{"formula": "3C-SiC", "sg": "F-43m", "case": "O on C's site, charge +1, 1 unpaired electron, no free-carrier scattering, 1e20 defects/cm³", "xc": "r²SCAN + T-matrix and Boltzmann transport", "remark": "this method missed its lab check on dopants that give free carriers; the defect's scattering is probably a little low; leaves out scattering by the defect's spin or reorientation", "200 K lattice thermal conductivity [W/mK]": 372, "400 K lattice thermal conductivity [W/mK]": 211, "600 K lattice thermal conductivity [W/mK]": 146}